First-principles data

compound	symmetry	system	method	remark	result
Fe3PtNi2	P4/mmm	(110) surface, 7.3 Å film	HSEsol	doubtful	degree of spin polarisation around E_F -16.38 %
RuCo2Cu	P4/mmm	-	r2SCAN	-	average DOS within approximately ±0.4 eV of the Fermi level 0.568 states/eV per atom; degree of spin polarisation around E_F -23.16 %; maximum atom-resolved spin moment 2.042 μ_B
FeCoHfSi2	No. 119	(100) facet, film thickness 3.8 Å	r2SCAN	-	surface energy per unit area 2.16 J/m^2
TaRh	P2/m	(001) surface, 11.3 Å film	HSE06	-	average DOS within approximately ±0.2 eV of the Fermi level 0.531 states/eV per atom
Co2Cu2Ni	No. 12	-	r2SCAN	-	average DOS within approximately ±0.4 eV of the Fermi level 0.727 states/eV per atom; degree of spin polarisation around E_F -61.53 %; Voigt–Reuss–Hill shear modulus 64.75 GPa; E_VRH 174.2 GPa; maximum atom-resolved spin moment 1.990 μ_B; enthalpy of mixing ΔH_mix from the I4/m end members Co4Ni and Cu4Ni 95.39 meV per atom
Zr4Ir4FeCoNi2Al4	No. 121	-	PET-OMat-S (machine-learned potential)	-	volume 15.2 Å^3/atom
ordered Ta0.5Nb0.5AsSe	No. 15	-	r2SCAN	doubtful: the cell and its end members may not have kept one structure	enthalpy of mixing ΔH_mix from the Immm end members TaAsSe and NbAsSe -1.566 meV per atom
Ta8Pt	No. 139	(100) facet, film thickness 19.2 Å	EAM (force field)	-	surface energy per unit area 2.48 J/m^2
Zr2Ir3In2	No. 166	platinum at the iridium position (11-fold site), 16.7% Pt doping	HSEsol	-	average DOS within approximately ±0.4 eV of the Fermi level 0.229 states/eV per atom
YScTi2O7	No. 5	nitrogen at the oxygen position (site 3 of 4), 4.76% N doping	HSE06	-	calculated E_gap (HOMO-LUMO) 2.223 eV; net spin magnetic moment per cell 1 μ_B; maximum atom-resolved spin moment 0.568 μ_B
PdAu4Ag3	No. 139	(100) facet, film thickness 6.1 Å	r2SCAN+SOC	-	average DOS within approximately ±0.2 eV of the Fermi level 0.305 states/eV per atom
YMoO3	No. 62	(100) facet, film thickness 5.9 Å	PBEsol	not the ground state; doubtful: the cells may be in different spin or electronic states, so their differences needn't come from the stated change	maximum atom-resolved spin moment 0.000 μ_B
TaW2MoN4	No. 187	(11-20) facet, film thickness 4.3 Å	HSE06	-	average DOS within approximately ±0.2 eV of the Fermi level 0.292 states/eV per atom
Cs2CuAs	No. 63	-	HSE06	-	volume 35.5 Å^3/atom
Pd2Ge	No. 157	manganese at the germanium position (site 1 of 2), substituted fraction x = 1/9	r2SCAN+rVV10	-	average DOS within approximately ±0.4 eV of the Fermi level 0.292 states/eV per atom; degree of spin polarisation around E_F 7.28 %; net spin magnetic moment per cell 4.843 μ_B; maximum atom-resolved spin moment 4.205 μ_B
BaGa2Ge2	No. 63	neutral barium vacancy, 30-atom host supercell	HSE12s	-	average DOS within approximately ±0.4 eV of the Fermi level 0.191 states/eV per atom
In2GaP3	No. 4	aluminum at the gallium position, substituted fraction x = 1/4	HSE06	-	calculated largest energy gap near the Fermi level 1.771 eV; calculated E_gap (HOMO-LUMO) 1.771 eV
La3NPSb	No. 11	cerium at the lanthanum position (16-fold site), substituted fraction x = 1/12	HSE06	doubtful: the result may owe much to the strain of another method's geometry	net spin magnetic moment per cell 0.233 μ_B; maximum atom-resolved spin moment 0.025 μ_B
MgZr3Co2	P4/mmm	-	PBEsol	-	volume 17.9 Å^3/atom
Cd8SeTe7	Fmm2	neutral Se-on-Te antisite (site 1 of 3), 32-atom cell	r2SCAN	-	mean outward relaxation of the nearest neighbours around the defect -0.136 Å; maximum host-atom displacement 0.148 Å
CaCoF4	I41/a	-	r2SCAN+rVV10	doubtful	electron band mass 8.95 m₀
ZrPd5In4	No. 123	-	PBEsol	-	average DOS within approximately ±0.2 eV of the Fermi level 0.415 states/eV per atom
Mg2RhAl3	No. 194	-	r2SCAN+SOC	-	calculated band gap 0.00 eV
YbNi2Si2	No. 69	-	r2SCAN+SOC	-	average DOS within approximately ±0.4 eV of the Fermi level 0.590 states/eV per atom
Ta3B4	Immm	Br substituting for B (3-fold site), 1 in 20	PBEsol	-	average DOS within approximately ±0.4 eV of the Fermi level 0.349 states/eV per atom
Co3AuSn2	No. 164	-	PBEsol	-	B_0 165 GPa
MnCo6P4	No. 187	nickel at the cobalt position (11-fold site), 16.7% Ni doping	PBEsol+DMFT	-	largest long-lived d-shell local moment in the paramagnetic state 3.432 μ_B; largest instantaneous d-electron local moment 3.601 μ_B
CuZnF5	No. 15	oxygen at the fluorine position (site 1 of 3), substituted fraction x = 1/20	HSE06	not the ground state	lattice parameter a 8.363 Å; lattice constant b 6.140 Å; c 7.294 Å; average distance from the dopant site to its 3 nearest neighbors 2.057 Å; ΔV/V (per-atom volumes) 0.391 %
Mg3In	P63/mmc	Pb substituting for In, 1 in 12	vdW-DF2	doubtful: it includes the strain energy of another functional's geometry	substitution energy 0.12 eV
HfZr2Rh2NiAl3	No. 38	(010) facet, film thickness 12.1 Å	HSE06	-	average DOS within approximately ±0.2 eV of the Fermi level 0.471 states/eV per atom
MoPt3Ni3	No. 176	-	SevenNet-l3i5 (machine-learned potential)	-	C44 14.66 GPa; Poisson's ratio (Hill) 0.417; longitudinal sound speed in the polycrystalline material 3.602 km s⁻¹; transverse sound velocity v_t of the polycrystalline aggregate 1.360 km s⁻¹; elastic Debye temperature θ_D 192.2 K
Ta2Nb5	No. 166	(10-11) facet, film thickness 7.9 Å	mBEEF	-	work function 3.78 eV